When orthorhombic intermetallic CuRhCo₁₂Pd₂ (space group Imm2, orthorhombic) is calculated with r2SCAN meta-GGA (remark: doubtful: it includes the strain energy of another functional's geometry), the energy of mixing from RhCo6Pd and CuCo6Pd in the P-6m2 structure is -1.595 meV/atom.